Simulation summary

diffusion of the Al self-interstitial in bulk NiAl was studied in r2SCAN (remark: this method missed its lab check; the defect's lowest form includes an antisite, and might come apart), where its migration barrier equals 0.37 eV.